reaction Ti(N(CH3)2)2* → Ti(N(CH3)2)* + N(CH3)2* on Si/Ti-terminated Ti5Si3(0001) by harmonic transition-state theory on rev-vdW-DF2 (remark: this method missed its lab check on barriers; the program warned about an electronic state) → log₁₀ of the forward rate constant k_f (s⁻¹) at 200 °C 5.4, log₁₀ of the forward rate constant k_f (s⁻¹) at 300 °C 6.7, log₁₀ of the forward rate constant k_f (s⁻¹) at 400 °C 7.6, log10 of the reverse reaction rate per site in s⁻¹ at unit coverages and 300 °C 7.0
conversion of adsorbed RhF5 and adsorbed AlH3F into adsorbed RhHF5 and adsorbed AlH2F on Al/Rh-terminated RhAl(110) by harmonic transition-state theory on optB88-vdW//rev-vdW-DF2 (remark: the same calculation in rev-vdW-DF2 missed its lab check on barriers; the surface itself rearranges; only an estimate, as no saddle converged; further bonds break past the saddle) → log10 of the reverse reaction rate per site in s⁻¹ at unit coverages and 300 °C 13.1
gaseous ReO(OH)⁺, quartet, cation of: hydroxooxorhenium by B2GP-PLYP-D3(BJ)//ωB97X-D3(BJ) (remark: the doublet is spin-contaminated, so the true gap may differ much) → electronic energy of the doublet relative to the quartet 0.46 eV
cubic BAs (space group F-43m), point defect Sn_B, charge +1 by DFT-HSE06 (remark: from a small supercell, whose images affect the defect strongly) → Sn self-force constant (same in all directions) 20.5 eV/Å²
a-SiO2 with OH:Si = 1:6 (Si36O75H6 cell), reaction Si-O + HCl → Si-Cl + H-O of one molecule with one Si-O bond, at one 1.61 Å bond picked for a low transition state, with the attacked Si bonded to 4 O, and the leaving O to 2 Si at an angle of 140° to the bond by transition-state theory on r²SCAN+rVV10 (remark: not checked against measurements; the glass is a bond-switching model; the highest of 2 saddles; rough, as the saddle's unstable mode wasn't resolved; a higher saddle may lie on the way; no tunnelling or back reaction) → pre-exponential factor including the ZPE term at 25 °C (log10 of the value in s⁻¹) 10.0, log10 rate coefficient (s⁻¹, molecule already at the bond, 400 °C) 1.8, reaction rate per bond at 400 °C in equilibrium with a gas reservoir at 1 bar (log10 of the value in s⁻¹) -1.0, pre-exponential factor including the ZPE term at 400 °C (log10 of the value in s⁻¹) 10.5, log10 rate coefficient (s⁻¹, molecule already at the bond, 900 °C) 5.7, reaction rate per bond at 900 °C in equilibrium with a gas reservoir at 1 bar (log10 of the value in s⁻¹) 1.7
nitrogen vacancy in a stack of a-Ta2O5 between two TiN(001) electrodes, 4.2 Å inside the electrode from interface 1, at a site bonded to 6 Ti, 8.6×10¹³ per cm² by DFT-HSE06 (remark: one site in one model; only its sign was checked against measurements) → change in electron barrier height, ΔΦ_B,n (positive = higher EWF) 0.01 eV
the gas-phase dissociation NEtMe2⁺ → NMe2⁺ + C2H5, parent molecule: ethyldimethylamine by ωB97M-V//ωB97X-D3(BJ) (remark: not checked against measurements; a ground state's spin is unsure; the ion is taken intact, though it has a lower isomer) → dissociation energy D_0 4.47 eV
the reaction Rh(C2H4)2(Cp)* → Rh(C2H4)(Cp)* + C2H4* on Rh(111) precovered with 5.1 H per nm², 1.57 nm² cell by harmonic transition-state theory on r²SCAN+rVV10//rev-vdW-DF2 (remark: the same calculation in rev-vdW-DF2 missed its lab check on clean surfaces' barriers; a lower path, on which other bonds change too, may exist; any barrier to entering the layer is left out; only an estimate, as no saddle converged; the slab's lower magnetic state isn't used; may be too fast, as any rise to the separated fragments isn't counted) → log₁₀ of the reaction probability per gas-surface collision at 300 °C, without blocking by the layer 0.0
amorphous-phase InGaZnO4, O atom (of a hydroxyl; neighbours Ga at 1.86 Å (which has 5 O), In at 2.17 Å (6 O); H at 1.035 Å; 1.03 Å from the defect) at interstitial H (charge +1; as a hydroxyl; nearest metals Ga at 2.3 Å, Zn at 2.6 Å, In at 2.8 Å, In at 2.9 Å and In at 3.0 Å) by DFT-r2SCAN (remark: such values missed their lab check; a learned potential made the glass; includes a lasting rearrangement of the glass; the sign means little, as η is near 1) → oxygen-17 quadrupolar coupling C_Q 3.67 MHz, EFG tensor asymmetry 0.83
cyclo[CH(CH2CH3)CH2CH2CH2CH2] adsorbed on Mo(110) by optB88-vdW//rev-vdW-DF2 (remark: the same calculation in rev-vdW-DF2 missed its lab check) → ΔE_ads (negative for stable adsorption) -0.87 eV, ΔE_form (ref. CH4(g) and H2(g)) 3.79 eV
a free-standing (112) film of 8 cation layers cut from tetragonal (P42/nmc) ZrO2, indexed on a 3.6 × 3.6 × 5.2 Å cell, with 3 × (O added as a peroxide) on each face per 37 Å² cell by r²SCAN+rVV10 (remark: the same calculation in HSE06 missed its lab check; the k-mesh can miss a band edge) → bulk-referenced ionization potential (average of the two surfaces) 8.71 eV
Ir_3 cluster on α-Al2O3(0001) hydroxylated with 15.3 bridging OH per nm², lowest flat-lying form by r²SCAN+rVV10 (remark: the flat form isn't level) → shortest Ir-Ir distance in the cluster 2.25 Å, min. distance to a surface oxygen atom 2.12 Å, total Bader charge of the cluster -0.13 e, Hirshfeld-partitioned net spin moment on the supported cluster 3.0 μ_B, metal–support adhesion energy of the whole cluster, with the free cluster held in its adsorbed shape (positive if bound) 2.48 eV
an isolated pair of neutral Sc and Hg atoms, lowest electronic state found, head-on collision, by centre-of-mass energy by scalar-relativistic PBE0 (remark: not checked against measurements) → internuclear separation at closest approach for E = 1000 eV 0.642 Å, internuclear separation at closest approach for E = 3000 eV 0.4546 Å
CO adlayer on the Si-terminated HfSi(210) surface (b < c < a), 1.07 nm² cell by harmonic free energies on r²SCAN+rVV10//rev-vdW-DF2 (remark: not checked against measurements; rough, and ignores reactions) → equilibrium surface coverage at 200 °C under 10 Pa of CO 5.6 per nm², equilibrium surface coverage at 300 °C under 10 Pa of CO 5.6 per nm², equilibrium surface coverage at 400 °C under 10 Pa of CO 0.0 per nm²
clean Si(111)-2×2 with adatoms, reaction SiH3Cl(g) → SiH3* + Cl* (dissociative adsorption; SiH3 goes to the Si rest atom and Cl to the Si adatom) at an adatom and the nearest rest atom (bare Si and bare Si), 1.54 nm² cell by HSE06-D3(BJ)//r²SCAN+rVV10 (remark: its k-points omit Γ, so the gap may be too wide) → calculated pre-reaction bandgap of the thin slab with surface states included 1.11 eV, energy of the slab's highest occupied state with respect to vacuum prior to reaction -5.26 eV, E_LUMO of the slab vs. vacuum (before the step) -4.16 eV, calculated thin-slab band gap with surface states for the activated complex 1.09 eV, calculated E_gap (thin slab, incl. surface states, products adsorbed) 1.01 eV
CH3C(O)O* + O* → CH2C(O)O* + OH* step on the (10-15) surface of Ru by harmonic transition-state theory on rev-vdW-DF2 (remark: this method missed its lab check on barriers; the barrier may be too low, as DFT didn't follow the whole path) → log10 of the forward rate constant in s⁻¹ at 200 °C, per site at unit coverages -6.5, log10 of the forward rate constant in s⁻¹ at 300 °C, per site at unit coverages -3.3, log10 of the forward rate constant in s⁻¹ at 400 °C, per site at unit coverages -1.1, log10 of the reverse reaction rate per site in s⁻¹ at unit coverages and 300 °C 2.4